Simulation summary

According to r²SCAN on r²SCAN+rVV10 geometries, an M-phase (P21/c) HfO$_{2}$ (001) film with 6 layers of metal ions and vacuum on both sides (+3% in-plane biaxial strain, unpassivated) (remark: not checked against measurements) has a surface energy (mean of both faces, relative to the equally strained crystal) of 1.77 J/m2, an energy relative to the bulk monoclinic (P21/c) phase without strain of 588.4 meV per cation, an energy of the equally strained crystal that it was cut from relative to the bulk monoclinic (P21/c) phase without strain of 73.0 meV per cation and a magnitude of the difference between its faces' vacuum levels of 0.00 eV. According to one-shot HSE06 on r²SCAN+rVV10 orbitals and geometries, a free-standing (111) film of 5 cation layers cut from polar orthorhombic (Pca21) ZrO2 (polar axis c, with 1 × (O replaced by N on the positive face and O replaced by F on the negative face) per 46 Å² cell) (remark: not checked against measurements) has a surface energy (mean of both faces, relative to the crystal and free HF and NH3 and H2O at 0 K) of 1.25 J/m2, an energy relative to the bulk monoclinic (P21/c) phase and free HF and NH3 and H2O at 0 K of 419.3 meV per cation, an energy of the crystal that it was cut from relative to the bulk monoclinic (P21/c) phase of 62.4 meV per cation, an energy change from the bare film (per pair of charges put on the faces, taking up HF and NH3 and giving off H2O, negative if favorable) of 0.025 eV and a change in ionisation energy from the bare film (from the bulk band edge, mean of both faces) of -0.44 eV. According to PBEsol on r²SCAN+rVV10 geometries, a freestanding (210)-oriented antipolar Pbca Hf$_{0.5}$Zr$_{0.5}$O$_{2}$ thin film with a thickness of 3 cation layers (indices defined for lattice constants 10.0, 5.2, 5.1 Å, hafnium and zirconium occupying alternate planes, nothing adsorbed) (remark: not checked against measurements; it may have no barrier to the lower form; only metastable) has a surface energy (mean of both faces) of 1.79 J/m2, an energy relative to the bulk monoclinic (P21/c) phase of 1405.1 meV per cation and a magnitude of the difference between its faces' vacuum levels of 0.01 eV.